First-principles data

r²SCAN gives intermetallic HfTi2Au6 (Immm) a net moment of 0.00 μB per atom.
GGA-PBEsol predicts that TlTa6W2Si8N20 (P-6m2) has a shear modulus of 59 GPa and a Young's modulus of 152 GPa.
r²SCAN gives Al2SeS (R3m) a density of 2.81 g/cm³, an energy above competing phases of 24 meV/atom and a cohesive energy of 4.08 eV/atom.
r²SCAN gives the cobalt aluminum silicide Co4AlSi3 (R3) a theoretical band gap of 0.00 eV.
r²SCAN predicts that Gd15TiO24 (C2) has a density of 7.51 g/cm³, an energy above competing phases of 30 meV/atom and a cohesive energy of 6.99 eV/atom.
r²SCAN predicts that Co3Ni2Pt (C2/m) has a shear modulus of 99 GPa and a Young's modulus of 260 GPa.
r²SCAN gives Ag2Ga3AlO6(OH)2 (Pm) a shear modulus of 53 GPa and a Young's modulus of 141 GPa.
r²SCAN predicts that the terbium cadmium sulfide Tb2CdS4 (Pnma) has a volume of 25.4 Å³ per atom.